Computed values

gaseous Co(EtCp)(OH), name: (ethylcyclopentadienyl)(hydroxo)cobalt
functional: binary-encounter-Bethe (BEB) theory on Hartree-Fock orbitals with an ωB97M-V threshold
remark: not checked against measurements; its ionization threshold is unsure
peak total electron-impact ionization cross section: 19.7 Å²
electron energy at the peak of the ionization cross section: 82 eV

gaseous Al(NEtMe)2, name: bis(ethylmethylamido)aluminium
functional: binary-encounter-Bethe (BEB) theory on G0W0 levels//ωB97X-D3(BJ)
remark: this method missed its lab check
peak total electron-impact ionization cross section: 26.7 Å²